Simulation summary

| Crystal | Space group | Case | Theory | Remark | Mean distance from the doped site to its 7 nearest neighbours [Å] |
|---|---|---|---|---|---|
| RbCdZrF7 | Cmcm | Al substituting for Cd, 1 in 4 | r2SCAN | doubtful: the result may have an error that comes from the set-up or the analysis | 1.992 |